DFT results

an extra Rh atom in amorphous Ta3N5, charge +1, mean over cells by r²SCAN+rVV10 on r²SCAN geometries (remark: not checked against measurements; a learned potential made the glass) → Em (10 Å, from lowest-energy site) 2.82 eV
an extra Mn atom in porous organosilicate glass (SiCOH) with two methyl groups to three Si, charge 0, mean over cells by DFT-r2SCAN (remark: not checked against measurements; the glass is a bond-switching model) → Em (10 Å, from lowest-energy site) 1.88 eV
an extra Ir atom in amorphous HfAl2O5, charge +1, mean over cells by PBEsol on r²SCAN geometries (remark: not checked against measurements; a learned potential made the glass; may be too low, as a lower state was found; a lower path may be missing; an electronic state is unsure) → Em (10 Å, from lowest-energy site) 3.96 eV
an extra Ni atom in borosilicate glass with four B to 15 Si, charge +1, mean over cells by DFT-r2SCAN (remark: not checked against measurements; the glass is a bond-switching model) → Em (10 Å, from lowest-energy site) 0.76 eV